First-principles data

1. CuIrO4 (space group Cmmm): r2SCAN modulus of the Cu atomic spin moment with SO coupling 0.67 μ_B, modulus of the Ir atomic spin moment with SO coupling 0.38 μ_B
2. CaZn₂ (space group P6₃/mmc): r2SCAN Ca 3d projected DOS at the Fermi level (states/eV per Ca atom) 0.54, Zn 3d projected DOS at the Fermi level (states/eV per Zn atom) 0.007
3. AlTi₃S₆ (space group P1̄): HSE06 theoretical energy band gap 0.52 eV
4. C₈H₁₂FNO₄S (space group P1̄): r2SCAN+rVV10 elastic tensor component C45 1.6 GPa, elastic tensor component C46 0.1 GPa, elastic tensor component C56 -1.6 GPa
5. FrCdAuS2 (space group Cmme): r2SCAN+rVV10 shifted to the HSE06 gap absorption threshold for vertical transitions at α = 1 μm⁻¹ 3.35 eV, theoretical excess of the optical onset over the energy gap 0.40 eV, absorption threshold for vertical transitions at α = 10 μm⁻¹ 3.90 eV, absorption coefficient at 589 nm from direct transitions 0.00 per μm, limiting efficiency of a 0.5-micrometre-thick solar cell based on the direct absorption spectrum 1.8 %
6. CsBiSiO₄ (space group P2₁/m): r2SCAN shifted to the HSE06 gap + SOC absorption threshold for vertical transitions at α = 1 μm⁻¹ 4.46 eV, theoretical excess of the optical onset over the energy gap 0.03 eV, absorption threshold for vertical transitions at α = 10 μm⁻¹ 4.78 eV, absorption coefficient at 589 nm from direct transitions 0.00 per μm, limiting efficiency of a 0.5-micrometre-thick solar cell based on the direct absorption spectrum 0.0 %
7. BaTeSe₂ (space group C222): r2SCAN+rVV10 first-neighbor distance r(Se–Se) 2.59 Å, first-neighbor distance r(Te–Te) 2.76 Å, nearest-neighbour bond length d(Ba–Se) 3.35 Å
8. KLiS (space group P63/mmc): r2SCAN band gap pressure coefficient 147 meV/GPa, theoretical change in band gap per unit volumetric strain -4.23 eV, theoretical derivative of the smallest direct gap with respect to ln V -4.23 eV, bulk modulus 28.8 GPa
9. HgAl₂O₄ (space group I4̄): HSE06 theoretical E_g (direct) 3.68 eV, theoretical band gap with SOC 2.98 eV, theoretical smallest direct gap including spin–orbit coupling (SOC) 3.63 eV
10. Ti₂W (space group I4/mmm): r2SCAN resistivity–mean free path product along the worst axis 15.0 ×10⁻¹⁶ Ω m², degree of spin polarization of the current 25 %
11. V4AlC2S (space group P-6m2): r2SCAN ratio of absorption cross-section to particle volume for a small sphere suspended in water at wavelengths of 400 to 700 nm 14 μm²/μm³, ratio of absorption cross-section to particle volume for a small sphere suspended in water at wavelengths of 700 to 1350 nm 5.6 μm²/μm³
12. FeIrCuGa (space group F4̄3m): r2SCAN optical reflectivity R at 450 nm 47 %, optical reflectivity R at 550 nm 46 %, optical reflectivity R at 633 nm 53 %, optical reflectivity R at 650 nm 53 %
13. Ba₃Te₄O₁₁ (space group P1̄): r2SCAN shifted to the HSE06 gap refractive index n for 589 nm light polarised at 42° to the c axis 1.92, refractive index for 589 nm light polarised at an angle of 37° to the b-axis 1.99, real part of the refractive index at 589 nm with the electric field 48° off the a axis 2.04
14. Mg3Zr2Ti2 (space group Cmmm): r2SCAN Zr 4d projected DOS at the Fermi level (states/eV per Zr atom) 0.45, Ti 3d projected DOS at the Fermi level (states/eV per Ti atom) 0.91
15. Na3Ce2NpSe6 (space group C2/m): HSE06 theoretical energy band gap 1.93 eV
16. Y₅NiGa₂ (space group Pbam): r2SCAN Ga NQCC (absolute value) 26.2 MHz, highest-frequency Ga NQR line 13.1 MHz
17. Sr₃LaFe₂O₈ (space group Amm2): r2SCAN+U oxygen 2p occupation number per atom 5.1, occupied O 2p band centre relative to the VBM -2.53 eV
18. Cs₂CaI₃Br (space group Immm): r2SCAN+rVV10 formation enthalpy -1.93 eV/atom
19. TaRhGe (space group Pnma): r2SCAN tantalum 5d occupation number per atom 4.0, band center ε_5d − E_F of occupied Ta states -2.75 eV, rhodium 4d occupation number per atom 8.3, band center ε_4d − E_F of occupied Rh states -3.25 eV, germanium 4s occupation number per atom 1.3, band center ε_4s − E_F of occupied Ge states -10.17 eV
20. Ni₅PdAl₆ (space group Cmmm): r2SCAN nickel 3d occupation number per atom 9.0, band center ε_3d − E_F of occupied Ni states -2.33 eV, palladium 4d occupation number per atom 9.3, band center ε_4d − E_F of occupied Pd states -4.62 eV, aluminum 3p occupation number per atom 2.4, band center ε_3p − E_F of occupied Al states -4.54 eV
21. ZrPt₂Zn₃ (space group P6/mmm): r2SCAN ratio of absorption cross-section to particle volume for a small sphere suspended in water at wavelengths of 400 to 700 nm 18 μm²/μm³, ratio of absorption cross-section to particle volume for a small sphere suspended in water at wavelengths of 700 to 1350 nm 4.0 μm²/μm³
22. Cu6ZnFe2Sn3S12 (space group I-4): r2SCAN convex hull distance ΔE_hull 17 meV atom⁻¹, E_coh per atom 3.81 eV/atom, ρ_calc 4.54 g/cm^3, ΔE_f with SOC -0.504 eV/atom
23. Y6Ge2TeS3 (space group C2/m): r2SCAN formation enthalpy -1.78 eV/atom
24. Cu₃Si (space group I4/mmm): r2SCAN Bader partial charge averaged over Cu sites -0.01 e, Bader partial charge averaged over Si sites 0.03 e